Calculated properties

* cubic ordered InSb0.25As0.75 (space group P-43m, no. 215): r2SCAN+rVV10, Reuss's bound at 300 K BR (300 K, r2SCAN) 54.6 GPa
* Al (space group Fm-3m): r2SCAN, Reuss's bound at 300 K BR (300 K, r2SCAN) 85.9 GPa [expt.: bulk modulus 75 GPa (adiabatic)]
* cubic NiS (nickel monosulfide) (space group P213, no. 198): r2SCAN, Reuss's bound at 300 K BR (300 K, r2SCAN) 77.2 GPa [expt.: NiS (NiAs type, P63/mmc): bulk modulus 156 GPa (diamond-anvil powder XRD)]
* BeSeO4 (space group I-4): r2SCAN+rVV10, Reuss's bound at 300 K BR (300 K, r2SCAN) 31.2 GPa
* HfTiCoCu (space group F-43m): r2SCAN, Reuss's bound at 300 K BR (300 K, r2SCAN) 139.8 GPa
* rhombohedral CoSc(BO3)2 (space group R-3, no. 148): r2SCAN, Reuss's bound at 300 K BR (300 K, r2SCAN) 190.8 GPa
* orthorhombic ZrSn3O8 (space group Pmmm, no. 47): r2SCAN, Reuss's bound at 300 K BR (300 K, r2SCAN) 197.5 GPa
* CuB2O4 (space group I-42d): r2SCAN, Reuss's bound at 300 K BR (300 K, r2SCAN) 181.9 GPa